Computed values

crystal & case & functional & remark & perpendicular height of niobium measured from the outermost atoms of the clean surface [Å] & Nb offset from the lattice site [Å] & shortest Nb–Si distance [Å] & shortest Nb–Ti distance [Å] & Bader charge on Nb [e] & maximal displacement magnitude among host atoms [Å] \\
\hline
Nb-for-Si substitution at one site in the top plane of the Si-terminated C49-TiSi$_2$(021) surface & a<c<b cell choice & rev-vdW-DF2 & the real surface would probably be partly covered by its own adatoms; metastable, as the impurity lies lower away from the site & 0.25 & 0.52 & 2.55 & 2.68 & 0.20 & 0.23 \\